DFT results

Within r²SCAN, In8Ga6O21 [P6_3/m] is found to have a modulus of elasticity in shear of 78 GPa and a Young's modulus (Y) of 207 GPa.